[DFT-PBEsol] Rb2AuCl (R-3m), Se substituting for Cl, 1 in 7: energy of substitution = 3.29 eV
[DFT-PBEsol] η-carbide-type Ti₄Ni₂O, manganese substituting for nickel, 1 out of 8: energy of substitution = 0.44 eV
[r2SCAN+SOC] SrCaGaSi (Amm2), Ta substituting for Ca, 1 in 7 (remark: doubtful: it includes the strain energy of another functional's geometry): energy of substitution = 2.89 eV
[DFT (LDA)] kagome KV₃Sb₅, silicon substituting for antimony (3-fold site), 1 out of 15 (remark: doubtful: it includes the strain energy of another functional's geometry): energy of substitution = 0.27 eV
[DFT-PBEsol] PbTe3 (P4/nmm), Al substituting for Pb, 1 in 8: energy of substitution = 0.05 eV
[SevenNet-l3i5+D3(BJ) (machine-learned potential)] BaCdOSe (P6₃mc), copper substituting for cadmium, 1 out of 8: energy of substitution = 1.25 eV
[SOGGA11] Sr₂Pt₃AgSn₄ (P-4m2), nickel substituting for platinum (4-fold site), 1 out of 12 (remark: doubtful: it includes the strain energy of another functional's geometry): energy of substitution = 0.91 eV
[DFT (r2SCAN)] 1T-SnSe₂ (P-3m1), phosphorus substituting for selenium, 1 out of 18 (remark: doubtful: it includes the strain energy of another functional's geometry): energy of substitution = 2.15 eV